First-principles data

We ran r2SCAN+rVV10 on the LaTe2 (001) surface in P4/nmm (Te-terminated, with La beneath) and found that its azimuthally averaged tensile surface stress is 1.7 N/m.

We ran DFT-r2SCAN on the NiPd5 (103) surface in P4/mmm (NiPd5-terminated, with NiPd5 beneath) and found that its azimuthally averaged tensile surface stress is 2.1 N/m.